Crystal; Case; Method; Remark; Shortest O(adsorbate)-Hf(surface) bond length [angstrom]; Shortest interfacial O–O bond (adsorbate–surface) [angstrom]
atomic O on clean non-crystalline HfO2; θ = 0.84 nm⁻²; r2SCAN+rVV10; one small patch, and a learned potential made the glass; 2.18; 1.48